WC+SOC run on ZrTiSe4, sheet finished: calculated band gap = 0.00 eV
PET-OMat-S (machine-learned potential) run on Ag4GeSb3Te8 (space group R-3m, rhombohedral), neutral silver vacancy (site 2 of 2), 32-atom supercell, referenced to the pure elements finished: defect formation energy = -0.08 eV
optB88-vdW run on HfP2S6 (space group Fdd2, orthorhombic), tellurium-on-phosphorus substitution, 1/8 substitution (remark: doubtful: it includes the strain energy of another functional's geometry) finished: substitution energy = 2.84 eV
GAM run on NbCo7 (space group Fm-3m) finished: density of states within about 0.4 eV of the Fermi level = 1.075 states/eV per atom, spin polarisation near the Fermi level = -77.24 %, largest spin moment on one atom = 2.037 μB
HSE06 run on Sn3As2S6 (space group P-3, trigonal), (10-11) surface plane, d_slab = 13.2 Å finished: ionization energy = 5.05 eV
HISS run on Ru3Cr (space group Imm2, orthorhombic), (100) surface plane, d_slab = 4.0 Å finished: density of states within about 0.2 eV of the Fermi level = 0.399 states/eV per atom
rMS-RPBEl run on Zn2OS (space group I-42d, tetragonal), (110) surface plane, d_slab = 5.2 Å finished: ionization energy = 5.86 eV
r²SCAN run on Ca4ZrPd5 (space group P4/mmm), (101) surface, 10.1 Å film finished: density of states within about 0.2 eV of the Fermi level = 0.613 states/eV per atom
PET-OMAD-S (machine-learned potential) run on AlGaSTe2 (space group Cc, monoclinic) finished: bulk modulus = 24 GPa
PBEsol run on Bi2In12AgCu (space group I4/mmm, tetragonal) finished: bulk modulus = 46 GPa
BEEF-vdW run on ZnPd2Pt9 (space group P4/mmm, tetragonal), neutral platinum vacancy (site 3 of 4), 48-atom supercell, referenced to the pure elements (remark: doubtful: it includes the strain energy of another functional's geometry) finished: defect formation energy = 0.90 eV
HSE06 run on Co6SiGe2 (space group P-62m, hexagonal) finished: density of states within about 0.4 eV of the Fermi level = 0.366 states/eV per atom, spin polarisation near the Fermi level = -29.33 %, largest spin moment on one atom = 1.932 μB
PET-OMat-S (machine-learned potential) run on Ga4CoRu3La2 (space group P-4m2, tetragonal), neutral interstitial lanthanum, 30-atom supercell, referenced to the pure elements finished: defect formation energy = 3.03 eV
r²SCAN run on AgBGeO4 (space group I-4, tetragonal), (100) surface plane, d_slab = 9.7 Å finished: ionization energy = 5.48 eV
v2-sregTM run on LaAcS4 (space group Cm, monoclinic), (010) surface plane, d_slab = 5.2 Å finished: electron affinity = 2.50 eV
r²SCAN run on FeTaB (space group P-62m, hexagonal), (10-10) surface plane, d_slab = 10.2 Å (remark: doubtful) finished: work function = 3.77 eV